DFT results

Q: What does sX-LDA give for a (010) slab of MnSbS2Cl in No. 62 (5.7 Å film) (remark: not the ground state)?
A: The ionisation energy is 6.3 eV.

Task: estimate the PBEsol+SOC result for a (100) slab of Ni5O8 in No. 12 (4.5 Å film) (remark: not the ground state).
Answer: ionisation energy 5.6 eV

Q: What does PBEsol+U give for a (11-20) slab of SrMnF6 in No. 166 (7.1 Å film)?
A: The ionisation energy is 9.0 eV.

Task: estimate the PBEsol result for a vanadium substitutional on Zr in a sheet of ZrS2 (6.25% V).
Answer: ionisation energy 5.9 eV